We ran r2SCAN on a complex of substitutional indium and interstitial nickel in Si (in the q = +1 charge state) (remark: such values missed their lab check; one k-point can split like atoms by about 0.3 eV; the frozen core may make Si's shifts 10 to 20% too large) and found that its average Si 2p BE shift vs. the defect-free crystal in the initial-state approximation (2 atoms 3.6 Å from the defect centre, highest-valued of 3 groups at this distance) is 0.24 eV, its silicon 2p initial-state core-level shift (CLS) in binding energy with respect to the pristine crystal, for the one atom with the lower value among 2 inequivalent types 3.9 Å from the center of the defect is 0.27 eV, its Si 2p BE(defective) − BE(pristine), initial state only, 2-atom mean for the higher-valued of 2 kinds of site at 3.9 Å from the defect centre is 0.45 eV, its initial-state Si 2p core-level binding-energy shift relative to the perfect crystal, averaged over 2 atoms 4.0 Å from the defect center is 0.23 eV, its initial-state Si 2p core-level shift ΔEB with respect to the perfect crystal for the atom at 4.5 Å from the defect centre is 0.26 eV and its initial-state Si 2p core-level binding-energy shift relative to the perfect crystal, averaged over 2 atoms 5.2 Å from the defect center is 0.36 eV.